Simulation summary

Q: What does r2SCAN+rVV10 give for the band of the rock of CH3 bonded to Si (the highest in wavenumber of 3 such; 3 modes per cell) at the reacting site before the step O-SiMe3* + ZrCl4 → O-ZrCl3* + SiMe3Cl (earlier: SiMe3(NMe2) binds at O-H and loses NMe2 as HNMe2) on Q³ α-cristobalite SiO2(101) surface (4.9 SiOH nm⁻²) (1.6 nm² cell) (remark: such values missed their lab check in r2SCAN+rVV10)?
A: The intensity-weighted band centre (harmonic) is 856 cm^-1 and the harmonic wavenumber after deuteration (H → D) is 753 cm^-1.

Task: estimate the DD-PBE0 on HSE06 geometries result for a Zr–Sc defect pair (Zr(Hf)–Sc(Hf)) in baddeleyite-type HfO2 (charge 0, spin 1/2, about C1 symmetry, nucleus: O with 3 Hf at 2.04 to 2.18 Å, 2.71 Å from the atom with the most spin) (remark: the sign means little, as η is near 1).
Answer: ¹⁷O NQCC -1.46 MHz